Computed values

Q: What does RPBE//r2SCAN+rVV10 give for hydroxylated monoclinic HfO2(001), with 7.6 bridging OH per nm², after adsorbing 0.9 HCl per nm² (1.05 nm² cell)?
A: The change in vacuum level on surface modification, aligned to the potential in the slab interior is 0.09 eV.

Q: What does RPBE//r2SCAN+rVV10 give for hydroxylated wurtzite ZnO(0001), with 5.6 bridging OH per nm², after adsorbing 1.8 HCl per nm² (1.08 nm² cell) (remark: a rebuilt layer, which a real surface needn't reach; the polar slab has an unscreened field)?
A: The change in vacuum level on surface modification, aligned to the potential in the slab interior is 1.40 eV.

Task: estimate the r2SCAN+rVV10 result for hydroxylated anatase TiO2(001) with a terminal OH coverage of 4.7 per nm², in which 3.1 OH per nm² have been replaced by F (surface unit cell of 1.28 nm²) (remark: a rebuilt layer, which a real surface needn't reach).
Answer: change in vacuum level on surface modification, aligned to the potential in the slab interior 0.67 eV

Task: estimate the rev-vdW-DF2//r2SCAN+rVV10 result for the initially bare β-Si3N4(10-10) surface at an adsorbed Cl coverage of 3.0 nm⁻² (surface unit cell of 1.32 nm²) (remark: a rebuilt layer, which a real surface needn't reach).
Answer: change in vacuum level on surface modification, aligned to the potential in the slab interior -0.08 eV

Task: estimate the r2SCAN+rVV10 result for initially clean α-Al2O3(0001) after 1:2 replacement of oxygen by bromine (5.1 O nm⁻² replaced) (surface unit cell of 1.37 nm²) (remark: a rebuilt layer, which a real surface needn't reach).
Answer: change in vacuum level on surface modification, aligned to the potential in the slab interior 3.22 eV

Task: estimate the RPBE//r2SCAN+rVV10 result for Si(110), H-capped at every top Si atom, with Br in place of 0.8 H per nm² (surface unit cell of 1.25 nm²) (remark: r2SCAN+rVV10 missed its lab check on level shifts).
Answer: change in vacuum level on surface modification, aligned to the potential in the slab interior 0.16 eV

Q: What does r2SCAN+rVV10 give for initially bare Si0.5Ge0.5(100), with buckled dimers (p(2×2)), after adsorbing 1.6 HF per nm² (surface unit cell of 1.23 nm²) (remark: one random arrangement of the alloy; this method missed its lab check on level shifts)?
A: The change in vacuum level on surface modification, aligned to the potential in the slab interior is 0.34 eV.

Q: What does RPBE//r2SCAN+rVV10 give for a rearranged form of bare β-Ga2O3(010), after replacing 2.9 O per nm² by 2 Cl each (1.37 nm² cell) (remark: a rebuilt layer, which a real surface needn't reach)?
A: The change in vacuum level on surface modification, aligned to the potential in the slab interior is -0.24 eV.